Task: estimate the r²SCAN+rVV10 result for rhombohedral Ca2Cu2Zn15 (space group #166).
Answer: formation energy from the elements -0.19 eV/atom

Q: What does r²SCAN+rVV10 give for a (12-32) slab of rhombohedral Mg3MoO6 (space group #148)?
A: The γ_surf is 1.23 J/m².